{"compound": "substitutional gold on an nickel site in a-Ni50Ta50", "system": "mean of the per-site values", "method": "PBEsol on r²SCAN geometries", "remark": "not checked against measurements; a learned potential made the glass; only 2 sites gave a value; sites were chosen for an easy hop of the host's atom", "binding energy to a neighbouring Ni vacancy (positive if they attract) [eV]": 0.32, "barrier to hop into a neighbouring Ni vacancy [eV]": 1.62}